Stillinger-Weber (force field) gives ordered ZnS₀.₂₅Se₀.₇₅ (P3m1) (at 1.5 GPa) a softest optical mode frequency at q = 0 (negative if unstable) of 56.68 cm⁻¹.

PET-MAD-S 1.6 (machine-learned potential) gives Ba2YAu5S6 (C2/m) a softest optical mode frequency at q = 0 (negative if unstable) of -57.72 cm⁻¹.

DFT-r2SCAN predicts that InGa3As4 (P-4m2) (remark: without LO-TO splitting) has a highest Γ-point phonon frequency of 268 cm⁻¹.

BEEF-vdW gives Hf2Se (P63/mmc) a V/N of 21 A^3/atom.